Simulation summary

Crystal, Symmetry, Method, Remark, Top optical phonon [cm⁻¹]
Sc₃Ru₂Cu, P4/mmm, DFT-PBEsol, without LO-TO splitting, 308